crystal  space group  system  theory  remark  result
reaction Ni(CH2CHCH2)(Cp)* → Ni(Cp)* + CH2CHCH2* on Ni/Si-terminated NiSi(111) precovered with 7.8 Ni per nm²  -  1.16 nm² of surface per periodic cell  harmonic transition-state theory on optB88-vdW//rev-vdW-DF2  the same calculation in rev-vdW-DF2 missed its lab check on clean surfaces' barriers; the barrier may be far too high, as the top wasn't joined to the reactant; a lower path, on which other bonds change too, may exist; no saddle, as the path falls straight to the products; may be too fast, as any rise to the separated fragments isn't counted  log10 of the reaction probability per gas-surface collision at 300 °C 0.0
bare MgO(100) surface  -  ordered monolayer of the thiol C10H5F17S (R-SH → RS* + H*, R = 1H,1H,2H,2H-perfluorodecyl, H* on a surface anion), 2-molecule cell, 3.79 molecules/nm²  rev-vdW-DF2  this kind of calculation missed its lab check; such tilts were far too large; protons moved, so the layer isn't quite the equation's product  mean tilt angle θ of the tails relative to the surface normal 24 deg
gallium phosphide  -  oxygen-for-phosphorus substitution (OP), charge 0, C3v symmetry, local vibrational mode: the only one, 2-fold degenerate  HSE06 at r²SCAN's lattice  may lie within the host's longitudinal optical band  harmonic mode frequency ω (64-site supercell, Brillouin zone sampled at one point) 400 1/cm
the reaction SiH3CH3* → CH3* + SiH3* on Co/Si-terminated CoSi(100) precovered with 3.2 Me-amd per nm²  -  1.56 nm² cell, Me-amd: N,N'-dimethylacetamidinate  RPBE//rev-vdW-DF2  it may split as it lands; the layer has a lower arrangement that the search missed; the reactant is unbound in this method, so this means little  transition-state energy relative to the adsorbed reactant 1.64 eV
interstitial O near the interfaces of HfO2 on an interfacial SiO2 layer on Si(001)  -  0.9 Å into the amorphous HfO2 from interface 2, the first interface of SiO2 with HfO2, bonded to 1 Hf + 1 O + 1 Si at charge 0, bonded to 1 Hf + 2 Si at charge -2  DFT-r2SCAN  one site in one model; shallow levels aren't counted; includes a wider rearrangement of the stack; the defect moves or rebonds away from this site; its depth differs with its charge  single stable charge state over the full range of E_F in the Si gap -2 e
the reaction MoO2I2* + BH2* → MoO2I* + BH2I* on Mo(111)  -  -  harmonic transition-state theory on rev-vdW-DF2  this method missed its lab check on barriers; a bond is so stretched that an adsorbate may be little more than its pieces; the path's real top is probably higher; only an estimate, as no saddle converged  log10 of the forward reaction rate per site in s⁻¹ at unit coverages and 200 °C -25.1; log10 of the forward reaction rate per site in s⁻¹ at unit coverages and 300 °C -18.1; log10 of the forward reaction rate per site in s⁻¹ at unit coverages and 400 °C -13.1
the aqueous cleavage of the Si-O bond of Si(OH)F2-OSiH3 (a cluster model of SiO2) by acid hydrolysis with H3O⁺  -  1 further explicit water, etchant at 1 mol/L, associative path  ωB97M-V/C-PCM//B3LYP-D4  this method missed its lab check; the change with temperature is unreliable; with so few waters the barrier may be far off  lg(k/s⁻¹) per bond from Eyring theory at 80 °C and c(etchant) = 1 mol/L -3.9; lg(k/s⁻¹) per bond from Eyring theory at 160 °C and c(etchant) = 1 mol/L -2.4
amorphous Ga2O3 (a-Ga2O3)  -  Ga atom (bonded to 5 O; 3.61 Å from the defect) at an O vacancy holding one H (charge +1; as H on metal; the missing O was bonded to 3 Ga; nearest metals Ga at 1.8 Å, Ga at 2.2 Å, Ga at 2.3 Å, Ga at 3.1 Å and Ga at 3.6 Å)  DFT-r2SCAN  not checked against measurements; a learned potential made the glass; without the cell's charged background, about 0.2 eV higher per unit of positive charge; with the core hole its sign may differ  initial-state gallium 1s core-electron binding energy minus its mean value in the film without defects -0.50 eV; initial-state Ga 1s core-level shift (CLS) from the same atom's binding energy in the pristine structure -0.16 eV
the second transition state in the aqueous cleavage of the Zr-O bond of Zr(OH)3-OZr(OH)3 (a cluster model of ZrO2) by HF with H3O⁺  -  3 further explicit waters, etchant at 1 mol/L, its parts already together, a path on which the metal first binds the new group; at this point: 2 H transfers  B3LYP-D4/C-PCM  -  length of the Zr–O bond to the leaving group 1.988 Å; magnitude of the imaginary vibrational frequency 462 1/cm
rhombohedral perovskite lanthanum aluminate  -  tungsten at an interstitial site (W_{i}), growth conditions chosen to minimise the dopant's formation energy, W chemical potential 0 eV referenced to the element  r²SCAN with HSE06 band edges  a lower state may be missing; an unsure finite-size correction; the guest may have taken a host atom's site; not checked against measurements  defect formation energy at the valence band maximum (q = +6) -6.64 eV; defect formation energy at the valence band maximum (q = +5) -4.49 eV; ΔH_f (E_F = E_VBM + E_g/2) 8.81 eV
Al grain-boundary diffusion in fcc Ir along the Σ5 (310)[001] symmetric tilt boundary  -  -  RPBE  the same calculation in r2SCAN missed its lab check  migration barrier of the Al_Ir–V_Ir complex in the [001] direction 1.31 eV; migration barrier of the Al_Ir–V_Ir complex in the [1-30] direction 1.47 eV; diffusion barrier of the Al interstitial or interstitialcy along [001] 1.79 eV; diffusion barrier of the Al interstitial or interstitialcy along [1-30] 1.41 eV
the reaction Zr(MeCp)2(CH3)* → Zr(MeCp)(CH3)* + (MeCp)* on Al-terminated D023-ZrAl3(110)  -  -  RPBE//rev-vdW-DF2  the barrier may be far too high, as the path may not begin at the reactant's lowest pose; an earlier saddle may be higher  transition-state energy relative to the adsorbed reactant 1.06 eV
monoclinic hafnium oxide  #14  yttrium-for-hafnium substitution complexed with a lutetium-for-hafnium substitution (YHf–LuHf), charge -1, spin 1/2, about C1 symmetry, nucleus: Lu with 7 O at 2.16 to 2.29 Å, part of the defect, 2.24 Å from the atom with the most spin  PBEsol on HSE06 geometries  this charge is never the stable one; the isotropic part lacks core polarization  ¹⁷⁵Lu isotropic hyperfine parameter a -20.0 MHz; anisotropic ¹⁷⁵Lu hyperfine constant b (A∥ = a + 2b) 1.27 MHz
step in which adsorbed CH3C(CH2)(CH3)NH2 and adsorbed O react to give adsorbed CH3C(CH)(CH3)NH2 and adsorbed OH on W(110)  -  -  r²SCAN+rVV10//rev-vdW-DF2  the same calculation in rev-vdW-DF2 missed its lab check  activation barrier with respect to the separately adsorbed reactants 1.40 eV
cubic trinickel silicide  #221  AuCu₃-type structure, shear strain on (111) in [11-2], with all other stresses allowed to relax  DFT-r2SCAN  past the first instability in r2SCAN  minimum phonon frequency over q-points commensurate with a small supercell at a shear strain of 7% (excluding acoustic modes at Γ, imaginary given as negative) -1.12 THz; minimum phonon frequency over q-points commensurate with a small supercell at a shear strain of 14% (excluding acoustic modes at Γ, imaginary given as negative) -3.16 THz
Mg substituting for Cu at the Σ5 (210)[001] symmetric tilt grain boundary in fcc Cu  -  one Mg atom per 0.14 nm² of boundary, pulled along its normal at 0 K with the lateral lattice held, 30-site bicrystal 3.6 Å across at its narrowest with boundaries 12 Å apart, strain counted from the clean bicrystal's length, tension positive  RPBE  -  σ_n at ε = 18% 10.8 GPa; σ_n at ε = 18.75% 10.8 GPa; σ_n at ε = 19.5% 10.7 GPa
Pca2₁ Hf0.5Zr0.5O2 with 6.25% K on cation sites, compensated by vacancies on 4.69% of O sites  -  stress-free, Hf15Zr15K2O61 SQS supercell, one configuration  DFT (LDA)  not checked against measurements; a more distorted form of the stress-free polar phase is lower  isotropic aggregate bulk modulus, (K_V + K_R)/2 197 GPa; modulus of rigidity (Hill average) 95 GPa
amorphous SiO2 with 4.1 OH per nm²  -  etch step (*O)3SiF + HF(g) + MeOH(g) → (*O)2SiF2 + *OH + CH3OH(g) (HF breaking the Si-O back bond, with MeOH as the proton's relay), at the Si that starts bonded to F at 1.58, O at 1.60, O at 1.61 and O at 1.63 Å, whose 1.63 Å bond breaks, 1.45 nm² cell  transition-state theory on RPBE//r²SCAN+rVV10  r2SCAN+rVV10 missed its lab check on barriers; one patch of a glass that a learned potential made; one site of one small amorphous model; the reference surface relaxed to a lower form; the surface is metastable, as it has a lower form  log10 of the rate constant in s⁻¹ for reaction from the adsorbed state at 25 °C -3.3; log10 of the rate constant in s⁻¹ for reaction from the adsorbed state at 250 °C 3.2; log10 of the rate constant in s⁻¹ for reaction from the adsorbed state at 600 °C 6.6
HfH(NH2)Cp adsorbed on Hf/N-terminated HfN(100)  -  -  rev-vdW-DF2  -  minimum bond length from adsorbed-species hafnium to surface nitrogen 2.19 Å; shortest bond between an Hf atom of the adsorbate and an Hf atom of the surface 3.14 Å; minimum bond length from adsorbed-species hydrogen to surface hafnium 2.01 Å; minimum bond length from adsorbed-species nitrogen to surface hafnium 2.28 Å; d_max(Hf-C) within the adsorbate 2.53 Å; length of the longest C-C bond within the adsorbed species 1.44 Å
wurtzite AlN  P63mc  B on Al's site next to interstitial N, charge +1, spin 1, about Cs symmetry  DD-PBE0 on HSE06 geometries  the ground state is unsure  spin population summed over all Al atoms 0.11 electrons; spin population summed over all B atoms 0.05 electrons; spin population summed over all N atoms 1.83 electrons
a shorted capacitor of polar (Pca21) Hf0.5Zr0.5O2 (001) between Ti-ended TiN(111) electrodes  -  8 cation planes thick, ordered alloy, rock-salt TiN strained to fit the film, abrupt single-domain model, polarization counted from cubic fluorite, with Zr in place of all the outermost cations at its top interface, at the bottom electrode  RPBE on r²SCAN+rVV10 geometries  the same calculation in r2SCAN+rVV10 missed its lab check; electrons in the film probably pin an interface's barrier; includes any change in the interface's bonding  ΔΦ_B for electrons (P away from electrode − P toward electrode) 0.42 eV
N2H4 adsorption complex on clean Al(111)  -  molecularly adsorbed at 0.91 per nm²  RPBE  the same calculation in r2SCAN+rVV10 missed its lab check  energy of adsorption, negative when adsorption is favorable -0.42 eV
amorphous In-Zn oxide (In:Zn = 1:1)  -  O atom (neighbours In at 2.04 Å (which has 5 O), In at 2.12 Å (5 O), In at 2.27 Å (6 O); 3.03 Å from the defect) at an O vacancy (charge +2; the missing O was bonded to 4 In; nearest metals In at 2.6 Å, In at 2.7 Å, In at 2.7 Å, In at 2.8 Å and Zn at 3.4 Å), 1 eV broadening, energy scale calibrated to ZnO's measured peak  r²SCAN with a full core hole  not checked against measurements; a learned potential made the glass; includes a lasting rearrangement of the glass  oxygen K-edge photoabsorption cross section at peak 1 of 3 0.95 Mb; O K-edge absorption cross section at the 2nd of 3 peaks 0.62 Mb; photoabsorption cross-section σ at the 3rd of 3 O K-edge peaks 0.64 Mb
gaseous ZrPhCl3  -  name: trichloro(phenyl)zirconium  G0W0@ωB97X-D3(BJ)//ωB97X-D3(BJ)  not checked against measurements  binding energy of the occupied level numbered 7 from the HOMO, degenerate sets counted once 12.9 eV; binding energy of the occupied level numbered 8 from the HOMO, degenerate sets counted once 13.1 eV; binding energy of the occupied level numbered 9 from the HOMO, degenerate sets counted once 13.9 eV; binding energy of the occupied level numbered 10 from the HOMO, degenerate sets counted once 14.8 eV; binding energy of the occupied level numbered 11 from the HOMO, degenerate sets counted once 15.3 eV; binding energy of the occupied level numbered 12 from the HOMO, degenerate sets counted once 15.8 eV
alpha-Al2O3  R-3c  Se on O's site, charge +4, Se relaxed off the site, like an interstitial beside a vacancy, no free-carrier scattering, 1e20 defects/cm³, averaged over directions  PBEsol (partly with r²SCAN force constants) + T-matrix and Boltzmann transport  the same calculation in r2SCAN missed its lab check on dopants that give free carriers; the defect's scattering is probably a little low  k_L (T = 200 K) 32.5 W m-1 K-1; k_L (T = 400 K) 16.8 W m-1 K-1; k_L (T = 600 K) 12.2 W m-1 K-1
amorphous gallium zinc oxide with an atomic Ga:Zn ratio of 1:2  -  Zn atom (bonded to 4 O; 2.72 Å from the defect) at interstitial H (charge -1; as a hydroxyl; nearest metals Zn at 2.4 Å, Zn at 2.5 Å, Ga at 2.6 Å, Zn at 2.7 Å and Ga at 3.2 Å)  DFT-r2SCAN  such values missed their lab check; a learned potential made the glass; the structure isn't a minimum in HSE06; metals trap two of the electrons, and in HSE06 such forms are almost never as stable as charge +1; includes a lasting rearrangement of the glass  ⁶⁷Zn NQCC (C_Q) 24.2 MHz; EFG tensor asymmetry 0.85
zircon-type hafnium silicate  -  ruthenium-for-silicon substitution (RuSi)  DFT-r2SCAN  -  nearest-neighbour distance d_NN of Ru (neighbour: O), charge -3 1.98 Å; off-centre displacement of the Ru atom at charge -3 0.93 Å; nearest-neighbour distance d_NN of Ru (neighbour: O), charge -4 1.98 Å; off-centre displacement of the Ru atom at charge -4 0.79 Å
GaN capped with SiO2 on its polar surfaces  -  N atom (bonded to 1 Si at 1.88 Å and 3 Ga at 1.91 to 1.97 Å; bonded to the added Si; 1.5 Å into the GaN from the interface at the Ga face (0001) of GaN) at a Ga dangling bond (backed by three N) with Si in place of the Ga (charge 0; 0.6 Å into the GaN from the interface at the Ga face (0001) of GaN) in a stack  PBEsol ΔSCF on HSE06 geometries  atoms' shifts narrowly missed their lab check; one small model of the interface  N 1s CLS vs. the mean BE in the defect-free GaN interior -0.24 eV; ΔE_init(N 1s) relative to the mean binding energy inside defect-free GaN -0.30 eV; ΔE_B(N 1s), final-state component, referred to the average line inside the GaN in the defect-free structure 0.06 eV
aqueous conversion of [Y(C2H4NO2)(OH)(H2O)5]⁺ (dodecahedral, singlet, ligand bound by 1 amine N and 1 carboxyl O) to [Y(C2H4NO2)(OH)(H2O)6]⁺ (square antiprismatic, singlet, ligand bound by 1 carboxyl O)  -  balanced by liquid water; ligand, in any protonation state: glycinate  ωB97M-V/SMD//B3LYP-D4 with no outer waters  not checked against measurements  ΔG° at 25 °C 18.1 kJ mol⁻¹
Pca2₁ ZrO2 with 6.25% La on cation sites, compensated by vacancies on 1.56% of O sites  -  (001) film, 0% biaxial strain, Zr30La2O63 SQS cell, homogeneous polarization switching via the tetragonal phase  DFT-PBEsol  not checked against measurements  polarisation switching barrier 40.5 meV per formula unit; energy of the switched state relative to the initial state, with the dopant sites unchanged 34.7 meV per formula unit; half of the polarisation reversal 2P_s along the c-axis 45.7 μC/cm2
Ag(111)/wz-Ga0.67Sc0.33N(0001)/Ag(111) heterostructure under short-circuit conditions  -  8 cation layers, ordered zigzag chains of the minority cation, mismatch taken up by straining the fcc Ag, abrupt interfaces, no domain walls  LDA on r²SCAN+rVV10 geometries  the same calculation in r2SCAN+rVV10 missed its lab check; includes any change in the interface's bonding  ΔΦ_B for electrons (P away from electrode − P toward electrode) 0.72 eV
GaN(0001) with OH on three of every four top Ga atoms and H2O on the fourth, with adsorbed SiH2I2  -  molecularly adsorbed at 0.95 per nm²  HSE06-D3//r²SCAN+rVV10  not checked against measurements; the slab has an unscreened polarization field; the surface is metastable, as it has a lower form; at best metastable, as a reacted form is lower in r2SCAN+rVV10; a bond of the surface opens  energy of adsorption, negative when adsorption is favorable -1.06 eV